Ir substituting for C (Ir_C) in 4H-silicon carbide (polytype 4H, cubic (k) C site, charge state +1, N_def = 1E20 cm^-3, carrier scattering of phonons omitted) was studied in r2SCAN + T-matrix and Boltzmann transport (remark: this method missed its lab check on dopants that give free carriers; the defect's scattering is probably a little low), where its phonon thermal conductivity normal to the c-axis at 300 K equals 140 W m-1 K-1 and its κ_L ∥ c at 300 K equals 123 W m-1 K-1.
Within HSE06 (partly with r2SCAN force constants) + T-matrix and Boltzmann transport, S substituting for O (S_O) in ZnInGaO₄ (indium gallium zinc oxide) (R3m) (ordered model, neutral defect, O site with 1 Ga and 3 Zn nearest neighbors, orientational average) (remark: the same calculation in r2SCAN missed its lab check; the real, disordered material conducts heat much less well) is found to have a lattice heat conductivity for 1 × 10¹⁷ defects per cubic centimetre at 300 K of 25.4 W m-1 K-1, a lattice thermal conductivity κ_L (300 K, 1e18 defects/cm³) of 25.3 W m-1 K-1, a κ_L at 300 K with 1 × 10¹⁹ defects/cm³ of 24.8 W m-1 K-1, a κ_L at 300 K with 1 × 10²⁰ defects/cm³ of 22.0 W m-1 K-1 and a phonon thermal conductivity at 300 K and a defect density of 1 × 10²¹ cm⁻³ of 15.5 W m-1 K-1.